When LaYAl2O6 (space group R32) (+1.5% biaxial strain in the (10-10) plane, other dimensions held) is calculated with PBE (remark: doubtful: the cells may differ in a second way, such as a distortion that only some of them made, so their differences needn't come from the stated change), the average nearest-neighbor distance is 2.016 Å, the distance from lanthanum to the closest atom in its first coordination shell is 2.407 Å and the maximum distance from La to its first-shell neighbors is 2.487 Å. When BaHf2O6Sr (space group P4/mmm) (+4.5% shear strain between [001] and [110]) is calculated with r2SCAN, the average nearest-neighbor distance is 2.223 Å, the distance from oxygen to the closest atom in its first coordination shell is 2.041 Å and the maximum distance from O to its first-shell neighbors is 2.095 Å. We ran PBEsol on Al2Ga2InSb5 (space group R3m) (+3.6% shear strain between [11-20] and [1-100]) and found that its average nearest-neighbor distance is 2.667 Å, its distance from indium to the closest atom in its first coordination shell is 2.749 Å and its maximum distance from In to its first-shell neighbors is 2.814 Å. When AlAs (+4.5% shear strain between [001] and [110]) is calculated with PBE, the average nearest-neighbor distance is 2.460 Å, the distance from aluminum to the closest atom in its first coordination shell is 2.460 Å and the maximum distance from Al to its first-shell neighbors is 2.506 Å.